Simulation summary

gas-phase reaction AlHI2 → AlI + HI by optB88-vdW//PBE0-D3(BJ) (remark: the same calculation in ωB97M-V missed its lab check on main-group barriers) => single-step activation enthalpy at 298 K 198.6 kJ/mol